Calculated properties

r²SCAN+rVV10 predicts that N_{As} in Al4Sb3As [#215] (ordered phase of the alloy) has a Q_Bader(N), q = 0 of -2.47 e.